Calculated properties

amorphous ternary oxide containing gallium and zinc in a mole ratio of 1 to 2, Zn atom (bonded to 4 O; 3.70 Å from the defect) at an O vacancy with one H 2.1 Å away (charge +1; as H on metal; the missing O was bonded to 3 Ga; the metals nearest to the vacant site are Ga at 1.9 Å, Ga at 2.2 Å, Ga at 2.4 Å, Zn at 2.6 Å and Zn at 2.7 Å) | HSE06 on r2SCAN geometries (remark: such values missed their lab check; a learned potential made the glass) | ⁶⁷Zn quadrupole coupling constant (C_Q): 18.8 MHz
amorphous ternary oxide containing indium and zinc in a mole ratio of 2 to 1, Zn atom (bonded to 4 O at 1.86 to 2.11 Å), undefected host, quenched structure no. 6 | LAK on r2SCAN geometries (remark: such values missed their lab check; a learned potential made the glass) | ⁶⁷Zn quadrupole coupling constant (C_Q): -36.1 MHz
a-InGaZnO (In:Ga:Zn = 2:1:3), Zn atom (bonded to 4 O; 3.65 Å from the defect) at interstitial H (charge -1; as H on metal; nearest metals Zn at 1.7 Å, Ga at 1.8 Å, In at 2.6 Å, Ga at 3.0 Å and Zn at 3.0 Å) | LAK on r2SCAN geometries (remark: such values missed their lab check; a learned potential made the glass; usually not the lowest form at this charge) | ⁶⁷Zn quadrupole coupling constant (C_Q): 12.6 MHz
amorphous In-Zn oxide (In:Zn = 1:5), Zn atom (bonded to 4 O; 3.84 Å from the defect) at an O vacancy (charge 0; the missing O was bonded to 2 In and 2 Zn; nearest metals In at 1.7 Å, Zn at 1.9 Å, Zn at 2.1 Å, In at 2.9 Å and Zn at 3.2 Å) | HSE06 on r2SCAN geometries (remark: such values missed their lab check; a learned potential made the glass; it may ionize in a larger cell) | ⁶⁷Zn quadrupole coupling constant (C_Q): 15.4 MHz
a-InGaZnO (In:Ga:Zn = 1:4:1), Zn atom (bonded to 4 O at 1.93 to 2.15 Å), undefected host, quenched structure no. 3 | r2SCAN with semicore states (remark: such values missed their lab check; a learned potential made the glass) | ⁶⁷Zn quadrupole coupling constant (C_Q): 30.7 MHz
a-InGaZnO (In:Ga:Zn = 5:1:6), Zn atom (bonded to 4 O; 2.38 Å from the defect) at interstitial H (charge -1; as a hydroxyl; nearest metals Zn at 2.4 Å, Zn at 2.4 Å, In at 2.6 Å, In at 2.7 Å and Ga at 3.1 Å) | DFT (r2SCAN) (remark: such values missed their lab check; a learned potential made the glass; it may ionize in a larger cell; metals trap two of the electrons, and in HSE06 such forms are almost never as stable as charge +1) | ⁶⁷Zn quadrupole coupling constant (C_Q): 19.0 MHz | electric field gradient asymmetry parameter: 0.51
amorphous ternary oxide containing gallium and zinc in a mole ratio of 1 to 1, Zn atom (bonded to 4 O at 1.92 to 2.05 Å), undefected host, quenched structure no. 6 | r2SCAN with semicore states (remark: such values missed their lab check; a learned potential made the glass) | ⁶⁷Zn quadrupole coupling constant (C_Q): 14.6 MHz
a-InGaZnO (In:Ga:Zn = 2:1:2), Zn atom (bonded to 4 O; 3.80 Å from the defect) at an O vacancy (charge 0; the missing O was bonded to 2 Ga and 1 Zn; nearest metals Ga at 1.3 Å, Zn at 1.9 Å, Ga at 2.7 Å, Zn at 2.8 Å and In at 3.4 Å) | HSE06 on r2SCAN geometries (remark: such values missed their lab check; a learned potential made the glass; includes a lasting rearrangement of the glass) | ⁶⁷Zn quadrupole coupling constant (C_Q): 28.7 MHz